Computed values

Crystal	Case	Method	Remark	Result
bare TiN(100) slab	bis(cyclopentadienyl)dihydridomolybdenum adsorbed on a full inhibitor layer of acetylacetone (enol) (bound by Hacac → C5H7O2* + ½ H2; 3.4 per nm²), less one molecule per cell,, 1.78 nm² surface unit cell, gas-phase pressure of 10 Pa	transition-state theory on r²SCAN+rVV10	not checked against measurements; with estimated vibrations	common logarithm of the fraction of sites occupied by the intact molecule at equilibrium at 250 °C, disregarding reactions -8.8
a-SiO₂ with an OH site density of 4.1 sites/nm²	MoO2Cl2 adsorbed on a full inhibitor layer of CF3COOH (bound by CF3COOH + OH* → C2O2F3* + H2O; 3.4 per nm²), less one molecule per cell,, 1.45 nm² surface unit cell, gas-phase pressure of 10 Pa	transition-state theory on HSE06-D3(BJ)//r²SCAN+rVV10	not checked against measurements; one patch of a glass that a learned potential made; the slab has a lower form; with estimated vibrations	common logarithm of the fraction of sites occupied by the intact molecule at equilibrium at 400 °C, disregarding reactions -7.6
bare Ru(0001) surface	RuO4 adsorbed on a full inhibitor layer of hexafluoroacetylacetone (enol) (bound by Hhfac → C5HO2F6* + ½ H2; 2.5 per nm²), 1.57 nm² surface unit cell, gas-phase pressure of 10 Pa	transition-state theory on rev-vdW-DF2//r²SCAN+rVV10	not checked against measurements; it binds more strongly between the inhibitors; with estimated vibrations	common logarithm of the fraction of sites occupied by the intact molecule at equilibrium at 250 °C, disregarding reactions -10.0
bare W(110) surface	tetrakis(dimethylamido)molybdenum adsorbed, 1.13 nm² surface unit cell, gas-phase pressure of 10 Pa	transition-state theory on optB88-vdW//r²SCAN+rVV10	not checked against measurements; a lower, reacted state exists; the adsorbed molecule has a nearly broken bond	common logarithm of the fraction of sites occupied by the intact molecule at equilibrium at 250 °C, disregarding reactions 0.0